## K6O2Te (#162)
MVS results
remark: doubtful
m_h* (harmonic average over directions): 9.177 mₑ

## Sr2Zn3O5 (#71)
PBEsol results
m_h* (harmonic average over directions): 1.229 mₑ
Hill-averaged shear modulus G_H: 55.00 GPa
modulus of elasticity (Hill average): 143.2 GPa
ν_H: 0.302
longitudinal wave velocity of the polycrystalline aggregate: 5.744 km/s

## RbLi2InBrCl5 (#1)
PBEsol results
remark: doubtful
m_h* (harmonic average over directions): 1.844 mₑ

## Rb2KTlI4 (#10)
HLE16 results
remark: doubtful
m_h* (harmonic average over directions): 2.808 mₑ

## ordered In0.5Ga0.5BN2 (#121)
HLE17 results
m_h* (harmonic average over directions): 0.537 mₑ

## ordered KBa0.5Sr0.5I3 (#146)
PBEsol results
m_h* (harmonic average over directions): 0.930 mₑ
Hill-averaged shear modulus G_H: 3.52 GPa
modulus of elasticity (Hill average): 9.70 GPa
single-crystal elastic constant C11: 19.41 GPa
single-crystal elastic constant C12: 13.11 GPa

## GaNbO4 (I-4m2)
TASK results
m_h* (harmonic average over directions): 1.226 mₑ

## HfZr2S3Se3 (#156)
TASK results
m_h* (harmonic average over directions): 0.410 mₑ

## CdBiSbF8 (Cm)
TM results
remark: doubtful
m_h* (harmonic average over directions): 2.231 mₑ

## CsRbHOI (#8)
PBEsol results
remark: doubtful
m_h* (harmonic average over directions): 3.091 mₑ

## CsNa2BN2 (#139)
TASK results
remark: doubtful
m_h* (harmonic average over directions): 3.597 mₑ

## LiBaOH (#129)
r²SCAN+D4 results
remark: doubtful
m_h* (harmonic average over directions): 0.991 mₑ

## NaLi2P (Fm-3m)
PBEsol results
m_h* (harmonic average over directions): 0.358 mₑ
Hill-averaged shear modulus G_H: 29.49 GPa
modulus of elasticity (Hill average): 71.16 GPa
ν_H: 0.206
longitudinal wave velocity of the polycrystalline aggregate: 6.502 km/s

## LuHBr2 (#194)
r²SCAN+rVV10 results
m_h* (harmonic average over directions): 1.261 mₑ

## CaAg2Se2 (#164)
vdW-DF-C09 results
m_h* (harmonic average over directions): 0.248 mₑ

## ordered PdSi0.5Ge0.5S4 (#2)
r²SCAN+rVV10 results
m_h* (harmonic average over directions): 0.912 mₑ

## ordered Ga0.8Al0.2P (#160)
r²SCAN results
m_h* (harmonic average over directions): 0.251 mₑ

## BaPtWO6 (#149)
MS1 results
m_h* (harmonic average over directions): 1.445 mₑ

## ordered ZnS0.5Se0.25Te0.25 (#38)
PBEsol results
m_h* (harmonic average over directions): 0.264 mₑ
Hill-averaged shear modulus G_H: 29.44 GPa
modulus of elasticity (Hill average): 76.85 GPa
ν_H: 0.305
longitudinal wave velocity of the polycrystalline aggregate: 4.578 km/s

## ordered MgZnSn0.5Si0.5O4 (#12)
r²SCAN results
remark: doubtful
m_h* (harmonic average over directions): 1.546 mₑ

## H2AlCoO4 (#8)
rVV10 results
remark: doubtful: two programs disagree under rVV10
m_h* (harmonic average over directions): 3.749 mₑ

## InGaAlN3 (P3m1)
LDA results
remark: doubtful
m_h* (harmonic average over directions): 0.430 mₑ

## Au4S4I3Br (P1)
optB86b-vdW results
m_h* (harmonic average over directions): 1.039 mₑ

## ordered Sn0.25Ge0.75Se0.5Te0.5 (#160)
r²SCAN+rVV10 results
m_h* (harmonic average over directions): 0.179 mₑ

## LiBa2CuO4 (#123)
PBEsol results
remark: doubtful
m_h* (harmonic average over directions): 1.100 mₑ

## ordered Zn0.25Cd0.75Te (#25)
PBEsol results
m_h* (harmonic average over directions): 0.152 mₑ
Hill-averaged shear modulus G_H: 16.00 GPa
modulus of elasticity (Hill average): 42.74 GPa
ν_H: 0.335
longitudinal wave velocity of the polycrystalline aggregate: 3.326 km/s

## Ba2HgO2Br2 (C2/m)
MN15-L results
remark: doubtful
m_h* (harmonic average over directions): 3.016 mₑ

## CsO4I (#216)
LDA results
remark: doubtful
m_h* (harmonic average over directions): 1.756 mₑ

## BaAlGaO4 (#9)
r²SCAN results
m_h* (harmonic average over directions): 1.696 mₑ
frequency of the highest optical mode at Γ in the computed cell: 893.1 cm⁻¹
E_mix (ref. BaAl2O4 and BaGa2O4, both Ama2): 4.112 meV per atom

## Cs6B2AsP3 (#1)
TASK results
remark: doubtful
m_h* (harmonic average over directions): 2.525 mₑ

## Cd2GeTe4 (I-4)
r²SCAN+rVV10 results
m_h* (harmonic average over directions): 0.234 mₑ

## Be2Cd2HgTe5 (#160)
PBEsol results
m_h* (harmonic average over directions): 0.161 mₑ
Hill-averaged shear modulus G_H: 18.23 GPa
modulus of elasticity (Hill average): 48.30 GPa
single-crystal elastic constant C11: 67.79 GPa
single-crystal elastic constant C12: 30.06 GPa